We ran HSE06@PBE on an isolated sheet of monoclinic HfZrSe4 (space group C2/m) (1 layer) and found that its calculated electronic band gap is 1.2 eV.
We ran r²SCAN+rVV10 on a sheet of GeSb2Se4 (space group R3m) (1 layer) and found that its calculated electronic band gap is 0.3 eV.